Simulation summary

tetragonal Ge1 Mg1 Ru1 [P4/nmm] by DFT-PBE -> magnetic moment per atom 0.0 μ_B/atom
orthorhombic F5 Fe1 Mn1 [Ima2] by r2SCAN+U -> mass per unit volume 4.12 g/cc, energy relative to competing phases 41 meV/atom
hexagonal La2 Lu3 Pb3 [P6$_3$/mcm] by DFT-r2SCAN -> magnetic moment per atom 0.0 μ_B/atom
hexagonal Br1 I1 Ni1 [P6$_3$mc] by DFT (HSE06) -> HSE06 starting-point band gap for G0W0 2.39 eV